{"compound": "P4/mmm FePd(001) on R-3m Ba3P2O8(01-15)", "method": "r2SCAN+rVV10", "remark": "this method failed a lab check: work of separation", "work of separation [J/m²]": 1.23}